Calculated properties

When a Ga atom (bonded to 4 O at 1.84 to 1.88 Å) in low-density amorphous InGaZnO4 (4.75 g/cm³) (pristine, quenched model 8) is calculated with LAK on r2SCAN geometries (remark: such values missed their lab check; a learned potential made the glass), the nuclear quadrupole coupling constant C_Q of ⁷¹Ga is -8.9 MHz.
We ran HSE06 on r2SCAN geometries on a Ga atom (bonded to 5 O at 1.90 to 2.01 Å) (the lower in coupling of 2 such) in Ga2O3 in the amorphous state (pristine, quenched model 4) (remark: such values missed their lab check; a learned potential made the glass) and found that its nuclear quadrupole coupling constant C_Q of ⁷¹Ga is 10.9 MHz.
We ran r2SCAN meta-GGA on a Ga atom (bonded to 4 O; 3.41 Å from the defect) at an O vacancy (charge 0; the missing O was bonded to 3 Ga; nearest metals Ga at 1.5 Å, Ga at 1.6 Å, Ga at 2.3 Å, In at 3.1 Å and Ga at 3.4 Å) in amorphous indium gallium oxide with an atomic In:Ga ratio of 1:5 (remark: such values missed their lab check; a learned potential made the glass) and found that its nuclear quadrupole coupling constant C_Q of ⁷¹Ga is 13.2 MHz and its asymmetry η_Q of the quadrupole coupling tensor is 0.73.